SnZrSe₄ in #164; HSEsol; theoretical largest spacing between adjacent energy levels near the Fermi level 0.705 eV; theoretical gap between the highest occupied and lowest unoccupied levels 0.705 eV
Mg₂Au₃ in #164, (0001) facet, 16.8-Å-thick slab; PBE+D3(BJ) (remark: doubtful: it includes the strain energy of another functional's geometry); specific surface energy 1.07 J m⁻²
Ti3Cr3S in Cm, (010) surface, 11.4 Å film; DFT-PBE (remark: doubtful); density of states N(E) averaged over approximately E_F ± 0.2 eV 0.971 states/eV per atom
NiSe2 in Pa-3, neutral Ni-on-Se antisite, 24-atom cell; DFT-PBEsol; density of states N(E) averaged over approximately E_F ± 0.4 eV 0.690 states/eV per atom
BAs in P-6m2, sheet, 4 layers; rev-vdW-DF2; cleaving energy 0.34 J m⁻²
YLa in #160; DFT-PBE; theoretical energy gap 0.00 eV; vs experiment: YLa (phase not stated): band gap = 0 eV (a metal, no gap)
Cu3Au-type Cu₃Pd, (111) facet, 6.4-Å-thick slab; DFT-PBE; WF 4.94 eV
Ga₂NAs in #156; DFT (LDA); density of states N(E) averaged over approximately E_F ± 0.2 eV 0.138 states/eV per atom
Ti2GeSi3 in C2; DFT-PBEsol; cell volume per atom 14.2 Å3/atom
Al₂InAs₃ in #44, (010) facet, 6.2-Å-thick slab; SCAN; ionization potential 5.39 eV
body-centered cubic Mo, (110) facet, 4.4-Å-thick slab; PET-OMat-S (machine-learned potential); specific surface energy 2.65 J m⁻²; vs experiment: Mo (Im-3m): mean surface energy = 1.96 J/m² (solid at melting point)
CdMgCl4 in C2/m, sheet, 5 layers; PBEsol+D3(BJ); electron affinity 3.93 eV